compound, case, functional, remark, result
wurtzite ZnO with 33.3% Co on the cation sublattice, "zero stress, one Zn32Co16O48 special quasirandom structure (SQS)", r2SCAN+rVV10, an electronic state is unsure, volume per cation site 23.40 Å³; c/a ratio 1.609; mean internal parameter u 0.3801; net spin moment of the cell (from a start with parallel spins) 48 μB
"Y,Nb:HfO2, orthorhombic Pbcn, 6.25% Y + 6.25% Nb on cation sites", "-2% biaxial strain relative to the polar phase's (001) plane, lowest-energy orientation for this phase, one Hf28Y2Nb2O64 SQS cell", r2SCAN+rVV10, -, volume per cation site 36.26 Å³; mean in-plane stress (positive if tensile) -2.5 GPa
"Sr-substituted polar orthorhombic ZrO2 with Sr on 3.12% of cation sites, having compensating vacancies on 1.56% and uncompensated vacancies on 3.12% of its O sites", "σ = 0, one Zr31SrO61 SQS supercell, coherent polarization reversal with polar/spacer layer exchange", r2SCAN+rVV10, -, volume per cation site (at the transition state) 34.12 Å³; calculated band gap (at the transition state) 1.29 eV
polar o-Hf0.5Zr0.5O2 with 3.12% of the cations replaced by Sr and 1.56% of the O sites left vacant as compensation, "(111)-oriented film at +1% epitaxial strain, biaxial, one Zr16Hf15SrO63 special quasirandom structure, uniform switching in which polar layers become spacers and vice versa", r2SCAN+rVV10, -, volume per cation site (at the transition state) 34.01 Å³; calculated band gap (at the transition state) 4.32 eV